cubic SnMoO4 (space group No. 198); DFT (r2SCAN); V/N: 16.4 Å3/atom
tetragonal Ba2CdTi2O7 (101) (space group No. 113); DFT (r2SCAN); surface formation energy: 0.70 J m⁻²
monoclinic Li6InN3 (space group No. 12); DFT (r2SCAN); D_calc: 3.41 g cm⁻³; cohesive energy of the solid: 3.06 eV atom⁻¹
monoclinic Y2I2Cl (40-3) (space group No. 12); r²SCAN+rVV10 (remark: perhaps lowered by a distortion); surface formation energy: 0.18 J m⁻²
tetragonal Ag4PbMg7Ga4Se16 (space group No. 81); HSEsol; ΔH_f: -0.90 eV atom⁻¹
tetragonal Mg2SnP2Te (space group No. 119); r²SCAN+rVV10; V/N: 27.2 Å3/atom
zircon gadolinium vanadate; hybrid DFT (HSE06); ΔH_f: -3.11 eV atom⁻¹
monoclinic K2BeSiS4 (010) (space group No. 13), sites: 1; the study of adsorption in the RPA (on RPBE's orbitals and r²SCAN's structures); ΔE_ads of H2O at the RPA level: -0.57 eV